Calculated properties

amorphous silicon oxycarbide with 9% C and no H (modelled as Si42C10O64), reaction Si-C + NH3 → Si-NH2 + H-C of one molecule with one Si-C bond, at one 1.89 Å bond picked as typical, with the attacked Si bonded to 2 O and 2 C, and the leaving C to 4 Si at angles of 84°, 103° and 112° to the bond, in the product by r²SCAN+rVV10 (remark: the glass is a bond-switching model; other bonds change too) -> Si–C distance (attacked atom to leaving atom) 2.98 Å, separation between the Si under attack and the incoming molecule's N 1.75 Å, internuclear distance r from the transferred H to the N of the attacking molecule 3.52 Å, separation between the departing carbon and the hydrogen being transferred 1.11 Å
organosilicate glass (SiCOH) with CH3/Si = 2/3 (Si₂₇C₁₈O₄₅H₅₄ model), reaction Si-CH3 + CH3OH → Si-OCH3 + CH4 of one molecule with one Si-CH3 bond, before reaction, with the molecule sitting by one 1.85 Å bond taken as typical, where the attacked silicon bonds to 3 O and 1 C and the departing carbon to 3 H and 1 Si, making angles of 111°, 111° and 111° with the bond by r²SCAN+rVV10 (remark: the glass is a bond-switching model) -> Si–C distance (attacked atom to leaving atom) 1.84 Å, separation between the Si under attack and the incoming molecule's O 4.25 Å, internuclear distance r from the transferred H to the O of the attacking molecule 0.97 Å, separation between the departing carbon and the hydrogen being transferred 3.81 Å
OSG (SiCOH) with a Si-CH₂-Si to Si-O-Si ratio of 1:3 (Si₃₂C₁₆O₄₈H₃₂ cell), reaction Si-C + H2 → Si-H + H-C of one molecule with one Si-C bond, before reaction, with the molecule sitting by one 1.88 Å bond taken as typical, where the attacked silicon bonds to 2 O and 2 C and the departing carbon to 2 H and 2 Si, making angles of 107°, 108° and 118° with the bond by r²SCAN+rVV10 (remark: the glass is a bond-switching model) -> Si–C distance (attacked atom to leaving atom) 1.88 Å, internuclear distance r between the target silicon and the molecule's hydrogen atom that attacks it 3.83 Å, r(attacking H···transferred H) 0.75 Å, separation between the departing carbon and the hydrogen being transferred 3.56 Å
amorphous Si₃₆N₂₂C₂₈H₅₄ (SiCN:H, [H] = 39 at.%), reaction Si-CH3 + NH3 → Si-NH2 + CH4 of one molecule with one Si-CH3 bond, before reaction, with the molecule sitting by one 1.87 Å bond taken as typical, where the attacked silicon bonds to 2 N and 2 C and the departing carbon to 3 H and 1 Si, making angles of 107°, 111° and 115° with the bond by r²SCAN+rVV10 (remark: the glass is a bond-switching model; other bonds change too) -> Si–C distance (attacked atom to leaving atom) 1.88 Å, separation between the Si under attack and the incoming molecule's N 3.02 Å, internuclear distance r from the transferred H to the N of the attacking molecule 1.02 Å, separation between the departing carbon and the hydrogen being transferred 3.55 Å
hydrogenated amorphous silicon carbide (SiC:H) with 42% H (modelled as Si40C44H60), reaction Si-C + HF → Si-F + H-C of one molecule with one Si-C bond, at one 1.9 Å bond picked for a low transition state, with the attacked Si bonded to 4 C, and the leaving C to 4 Si at angles of 86°, 121° and 122° to the bond, with the molecule beside it, before it reacts by r²SCAN+rVV10 (remark: the glass is a bond-switching model) -> Si–C distance (attacked atom to leaving atom) 1.92 Å, separation between the Si under attack and the incoming molecule's F 3.14 Å, internuclear distance r from the transferred H to the F of the attacking molecule 0.97 Å, separation between the departing carbon and the hydrogen being transferred 1.82 Å
amorphous SiOCN with 11 at.% H (Si₄₀O₄₀N₁₈C₁₀H₁₄ model), reaction Si-C + HF → Si-F + H-C of one molecule with one Si-C bond, at one 1.98 Å bond picked for a low product, with the attacked Si bonded to 3 O and 1 C, and the leaving C to 2 H and 2 Si at angles of 101°, 102° and 140° to the bond, with the molecule beside it, before it reacts by r²SCAN+rVV10 (remark: the glass is a bond-switching model) -> Si–C distance (attacked atom to leaving atom) 1.98 Å, separation between the Si under attack and the incoming molecule's F 4.94 Å, internuclear distance r from the transferred H to the F of the attacking molecule 0.95 Å, separation between the departing carbon and the hydrogen being transferred 4.20 Å
hydrogenated amorphous silicon carbonitride (SiCN:H) with 21% H (modelled as Si46N32C26H28), reaction Si-C + NH3 → Si-NH2 + H-C of one molecule with one Si-C bond, at one 1.91 Å bond picked for a low product, with the attacked Si bonded to 2 N and 2 C, and the leaving C to 1 H and 3 Si at angles of 84°, 114° and 122° to the bond, with the molecule beside it, before it reacts by r²SCAN+rVV10 (remark: the glass is a bond-switching model) -> Si–C distance (attacked atom to leaving atom) 1.94 Å, separation between the Si under attack and the incoming molecule's N 2.20 Å, internuclear distance r from the transferred H to the N of the attacking molecule 1.03 Å, separation between the departing carbon and the hydrogen being transferred 2.51 Å
OSG network (SiCOH) of composition Si₂₂C₂₂O₃₃H₆₆ with as many CH3 groups as silicon atoms, reaction Si-CH3 + HCl → Si-Cl + CH4 of one molecule with one Si-CH3 bond, before reaction, with the molecule sitting by one 1.84 Å bond taken as typical, where the attacked silicon bonds to 3 O and 1 C and the departing carbon to 3 H and 1 Si, making angles of 110°, 111° and 112° with the bond by r²SCAN+rVV10 (remark: the glass is a bond-switching model) -> Si–C distance (attacked atom to leaving atom) 1.84 Å, separation between the Si under attack and the incoming molecule's Cl 4.02 Å, internuclear distance r from the transferred H to the Cl of the attacking molecule 1.29 Å, separation between the departing carbon and the hydrogen being transferred 3.90 Å
amorphous SiBCN with 8 at.% H (Si₂₈B₂₄N₅₄C₈H₁₀ model), reaction Si-C + H2 → Si-H + H-C of one molecule with one Si-C bond, at one 1.82 Å bond picked for a low transition state, with the attacked Si bonded to 3 N and 1 C, and the leaving C to 1 B and 2 Si at angles of 106° and 133° to the bond, with the molecule beside it, before it reacts by r²SCAN+rVV10 (remark: the glass is a bond-switching model; other bonds change too) -> Si–C distance (attacked atom to leaving atom) 1.82 Å, internuclear distance r between the target silicon and the molecule's hydrogen atom that attacks it 4.60 Å, r(attacking H···transferred H) 0.75 Å, separation between the departing carbon and the hydrogen being transferred 3.71 Å
Si₃₀C₁₀O₅₅H₃₀ supercell representing OSG (SiCOH) with 1 terminal methyl per 3 Si, reaction Si-CH3 + HCl → Si-Cl + CH4 of one molecule with one Si-CH3 bond, before reaction, with the molecule sitting by one 1.83 Å bond taken as typical, where the attacked silicon bonds to 3 O and 1 C and the departing carbon to 3 H and 1 Si, making angles of 110°, 110° and 112° with the bond by r²SCAN+rVV10 (remark: the glass is a bond-switching model) -> Si–C distance (attacked atom to leaving atom) 1.83 Å, separation between the Si under attack and the incoming molecule's Cl 3.66 Å, internuclear distance r from the transferred H to the Cl of the attacking molecule 1.30 Å, separation between the departing carbon and the hydrogen being transferred 2.80 Å